HSE06+D3 predicts that Ag1 C1 N1 O1 (space group No. 63) ((010) in-plane biaxial strain of +1.6%, no out-of-plane cell relaxation) (remark: doubtful: it relaxed to a cell whose proportions differ from the given one's by over 8%; without LO-TO splitting) has an ω_max(Γ) of 2282 cm^-1.
optB88-vdW predicts that Au2 Ba1 Ge1 Se4 (space group No. 23) (remark: doubtful: it includes the strain energy of another functional's geometry) has a formation enthalpy of -0.7 eV per atom.
rVV10 predicts that chromium silicon telluride (CrSiTe3) (space group No. 148) (ε_[1-100] = +1.6%, uniaxial) has a wavenumber of the lowest-lying optical phonon at the Brillouin zone centre (negative if imaginary) of 75.43 cm^-1.
DFT-r2SCAN gives Lu1 Nb2 O8 Y1 (space group No. 82) a volume per atom of 12 Å^3/atom.